Simulation summary

formula	symmetry	case	theory	result
Ni$_4$TiGeO$_8$	No. 216	temp. 300 K	r²SCAN+U	50% quantile of the κ$_L$-weighted phonon frequency distribution for a 100 nm grain size 115 cm-1; 90% quantile of the κ$_L$-weighted phonon frequency distribution for a 100 nm grain size 236 cm-1
Sc2CrTeO8	Cmmm	600 K	DFT-r2SCAN	median mean free path Λ of thermal energy carriers 20 nm; median group velocity v$_g$ of the heat carriers 4.1 km/s; median lifetime of heat-carrying phonons 4.5 ps